First-principles data

formula  case  method  remark  mean density of states in a window of roughly ±0.2 eV centred on EF [states/eV per atom]
Laves phase KBi₂  biaxially strained by +2.4% in the (001) plane  revPBE  doubtful  0.602